gaseous Te2, name: ditellurium by PBE0-D3(BJ)//ωB97X-D3(BJ) (remark: this method's mean absolute error is over its lab check's limit) -> electron affinity (adiabatic) 2.12 eV
wurtzite GaN with Y on 4.17% of the cation sites, stress-free, one quasi-random Ga46Y2N48 cell by DFT (LDA) (remark: not checked against measurements) -> piezoelectrically stiffened longitudinal sound velocity along the c axis 7.82 km s⁻¹
N-for-O substitution in amorphous In-Ga oxide with 1 In to every 1 Ga, charge 0, with N bonded to Ga at 1.87 Å, In at 2.09 Å, In at 2.23 Å by DFT (r2SCAN) (remark: a learned potential made the glass) -> Bader charge of that N -1.14 e
β-Si3N4(0001) with 6.0 OH and 6.0 NH per nm², ordered monolayer of the aminosilane C16H21NSi (O-H* + R-SiMe2(NMe2) → O-SiMe2R* + HNMe2, R = biphenyl-4-yl), 2 molecules per nm², 1 per cell by r2SCAN+rVV10 on rev-vdW-DF2 geometries (remark: not checked against measurements) -> monolayer formation energy per molecule from the uncoated substrate and the vapor (negative values favorable) -1.40 eV
amorphous In-Ga-Zn-O (In:Ga:Zn = 1:3:6), Zn atom (bonded to 4 O; 2.96 Å from the defect) at an O vacancy holding one H (charge +1; as H on metal; the missing O was bonded to 1 In and 2 Zn; nearest metals Zn at 1.9 Å, In at 2.1 Å, Zn at 2.4 Å, Zn at 3.0 Å and Zn at 3.0 Å) by LAK on r2SCAN geometries (remark: such values missed their lab check; a learned potential made the glass) -> ⁶⁷Zn NQCC (C_Q) -19.5 MHz
AlCl2F adsorbed on Al/Co-terminated CoAl(110) by rev-vdW-DF2 (remark: some starts fell apart, so it may be short-lived) -> shortest Al-Co distance (adsorbate Al, surface Co) 2.35 Å, shortest aluminum-aluminum bond from adsorbate to surface 2.76 Å, shortest Cl-Co distance (adsorbate Cl, surface Co) 2.37 Å, shortest F-Al distance (adsorbate F, surface Al) 1.93 Å, largest Al-Cl bond length inside the adsorbate 2.31 Å, d(Al–F) in the adsorbate 1.81 Å
amorphous SiO2 with 4.1 OH per nm², C atom (in C4H8O; bonded to H, O and C, and to O of the surface) of reacted butanal (inserted into a surface Si-O bond), coverage 0.69 per nm² by r2SCAN ΔSCF on r2SCAN+rVV10 geometries (remark: not checked against measurements; one small patch, and a learned potential made the glass; the surface is metastable, as it has a lower form; other products may be lower) -> core-level C 1s binding-energy shift (relative to C bonded to H, O and C in gaseous butanal) 0.37 eV, initial-state part of the C 1s shift (relative to C bonded to H, O and C in gaseous butanal) 1.73 eV, final-state (screening) part of the C 1s shift (relative to C bonded to H, O and C in gaseous butanal) -1.36 eV
a-InGaZnO4 cooled at a rate of 270 × 10¹² K/s, Ga atom (bonded to 4 O at 1.82 to 1.86 Å), defect-free, quenched sample 6 by HSE06 on r2SCAN geometries (remark: such values missed their lab check; a learned potential made the glass) -> nuclear quadrupole coupling constant C_Q of ⁷¹Ga 12.2 MHz
IrAl (Pm-3m, #221), N bound to the Ir vacancy, N next to 4 Al and 1 Ir by DFT (r2SCAN) (remark: the real crystal is probably full of vacancies, unlike this ideal one) -> N Bader charge -2.12 e, Bader atomic volume of nitrogen 12.5 Å3
wurtzite GaN (P63mc), Li on Ga's site, charge 0, spin 1, about Cs symmetry, nucleus: N with 3 Ga at 1.89 to 1.91 Å and 1 Li at 1.91 Å, 3.4 Å from the atom with the most spin, mean of 2 alike by DD-PBE0 on HSE06 geometries -> ¹⁴N isotropic hyperfine coupling constant 2.40 MHz, dipolar hyperfine coupling T of ¹⁴N (A∥ = A_iso + 2T) 1.61 MHz, ¹⁴N NQCC -1.74 MHz, integrated spin magnetization in the atom's Voronoi volume 0.072 electrons
Ru(CH3C(CH2)CHC(CH2)CH2) adsorbed on Ru(10-15) by optB88-vdW//rev-vdW-DF2 (remark: the same calculation in rev-vdW-DF2 missed its lab check) -> formation energy referenced to solid Ru and gas-phase CH4 and H2 4.31 eV
monoclinic hafnia (P2_1/c, #14), S_O center, charge 0, at a 3-fold site of O, C1 symmetry, atom: the defect's S, with 3 Hf and 5 O as neighbours by RPBE at r2SCAN's lattice -> highest single-atom vibrational wavenumber with all other atoms frozen 507 cm-1